DFT-r2SCAN gives cubic V6CoRh (#200) a vanadium 3d density of states at the Fermi energy per eV per vanadium atom of 0.56, a cobalt 3d density of states at the Fermi energy per eV per cobalt atom of 0.63 and a rhodium 4d density of states at the Fermi energy per eV per rhodium atom of 0.17.

DFT-r2SCAN predicts that tetragonal CePd6Cd (#123) has a cerium 5d density of states at the Fermi energy per eV per cerium atom of 0.27, a cerium 4f density of states at the Fermi energy per eV per cerium atom of 0.47, a palladium 4d density of states at the Fermi energy per eV per palladium atom of 0.076 and a cadmium 4d density of states at the Fermi energy per eV per cadmium atom of 0.012.

r²SCAN+U gives monoclinic Co6(P3O10)(P2O7)2 (#11) a cobalt 3d density of states at the Fermi energy per eV per cobalt atom of 0.61, a phosphorus 3p density of states at the Fermi energy per eV per phosphorus atom of 0.003 and an oxygen 2p density of states at the Fermi energy per eV per oxygen atom of 0.089.

DFT-r2SCAN gives tetragonal MgTi2Sn (#123) a titanium 3d density of states at the Fermi energy per eV per titanium atom of 1.05, a tin 5s density of states at the Fermi energy per eV per tin atom of 0.008 and a tin 5p density of states at the Fermi energy per eV per tin atom of 0.16.

DFT-r2SCAN gives rhombohedral Sr3Pd7Cu2 (#166) a strontium 4d density of states at the Fermi energy per eV per strontium atom of 0.16, a palladium 4d density of states at the Fermi energy per eV per palladium atom of 0.31 and a copper 3d density of states at the Fermi energy per eV per copper atom of 0.075.

DFT-r2SCAN predicts that tetragonal ScNiPdSi3 (#139) has a scandium 3d density of states at the Fermi energy per eV per scandium atom of 0.68, a nickel 3d density of states at the Fermi energy per eV per nickel atom of 0.23, a palladium 4d density of states at the Fermi energy per eV per palladium atom of 0.55 and a silicon 3p density of states at the Fermi energy per eV per silicon atom of 0.27.

DFT-r2SCAN gives monoclinic Ni2Pt8Zn (#12) a nickel 3d density of states at the Fermi energy per eV per nickel atom of 0.94, a platinum 5d density of states at the Fermi energy per eV per platinum atom of 0.81 and a zinc 3d density of states at the Fermi energy per eV per zinc atom of 0.011.

r²SCAN+U predicts that BiFeTaO6 (P42nm) has a bismuth 6s density of states at the Fermi energy per eV per bismuth atom of 0.13, a bismuth 6p density of states at the Fermi energy per eV per bismuth atom of 0.006, an iron 3d density of states at the Fermi energy per eV per iron atom of 0.027, a tantalum 5d density of states at the Fermi energy per eV per tantalum atom of 0.045 and an oxygen 2p density of states at the Fermi energy per eV per oxygen atom of 0.053.

DFT-r2SCAN gives hexagonal SrMg6Ag4 (#187) a strontium 4d density of states at the Fermi energy per eV per strontium atom of 1.12 and a silver 4d density of states at the Fermi energy per eV per silver atom of 0.031.

DFT-r2SCAN predicts that monoclinic Mo2Pd5Pt5 (#12) has a molybdenum 4d density of states at the Fermi energy per eV per molybdenum atom of 1.62, a palladium 4d density of states at the Fermi energy per eV per palladium atom of 0.52 and a platinum 5d density of states at the Fermi energy per eV per platinum atom of 0.58.

DFT-r2SCAN predicts that MgPd8Pt2 (C2/m) has a palladium 4d density of states at the Fermi energy per eV per palladium atom of 1.29 and a platinum 5d density of states at the Fermi energy per eV per platinum atom of 1.64.

DFT-r2SCAN gives monoclinic ordered Sr0.75Ca0.25Ag (#6) a strontium 4d density of states at the Fermi energy per eV per strontium atom of 0.65, a calcium 3d density of states at the Fermi energy per eV per calcium atom of 0.44 and a silver 4d density of states at the Fermi energy per eV per silver atom of 0.025.

DFT-r2SCAN gives monoclinic Sc2Hf4C3S3 (#15) a scandium 3d density of states at the Fermi energy per eV per scandium atom of 0.53, a hafnium 5d density of states at the Fermi energy per eV per hafnium atom of 0.66, a carbon 2p density of states at the Fermi energy per eV per carbon atom of 0.075 and a sulfur 3p density of states at the Fermi energy per eV per sulfur atom of 0.058.

DFT-r2SCAN predicts that hexagonal Eu2IrGa3 (#194) has a europium 5d density of states at the Fermi energy per eV per europium atom of 0.50, a europium 4f density of states at the Fermi energy per eV per europium atom of 0.94, an iridium 5d density of states at the Fermi energy per eV per iridium atom of 0.51, a gallium 4s density of states at the Fermi energy per eV per gallium atom of 0.038 and a gallium 4p density of states at the Fermi energy per eV per gallium atom of 0.40.

DFT-r2SCAN gives hexagonal BaCuZn (#194) a barium 5d density of states at the Fermi energy per eV per barium atom of 1.03, a copper 3d density of states at the Fermi energy per eV per copper atom of 0.062 and a zinc 3d density of states at the Fermi energy per eV per zinc atom of 0.005.

DFT-r2SCAN predicts that orthorhombic TiCrMn (#38) has a titanium 3d density of states at the Fermi energy per eV per titanium atom of 0.61, a chromium 3d density of states at the Fermi energy per eV per chromium atom of 0.63 and a manganese 3d density of states at the Fermi energy per eV per manganese atom of 0.56.